Within LAK on r2SCAN geometries, an O atom (bonded to 2 In and 1 Zn at 1.89 to 2.11 Å) in non-crystalline In–Ga–Zn oxide with [In]:[Ga]:[Zn] = 3:2:1 (non-defective cell, melt-quench realization 2) (remark: such values missed their lab check; a learned potential made the glass) is found to have a ¹⁷O QCC (C_Q) of 5.85 MHz.

The reaction MoCl4* → MoCl3* + Cl* (further dissociation; following MoCl5 → MoCl4* + Cl*; the grafted Mo is bonded to four Mo of the surface) on pristine Mo(110) surface (cell cross-section 1.12 nm² parallel to the surface) was studied in RPBE//r2SCAN+rVV10 (remark: not checked against measurements; other bonds change too), where its reaction energy (negative = exothermic) equals -0.44 eV.